Computed values

Crystal & Symmetry & Functional & Result \\
\hline
Ag2Cr3SbS8 & R-3m & DFT (r2SCAN) & calculated lowest direct bandgap 0.09 eV; calculated fundamental gap including spin–orbit effects 0.07 eV \\
BaSrS$_2$ & #166 & r2SCAN+rVV10 & calculated lowest direct bandgap 2.88 eV \\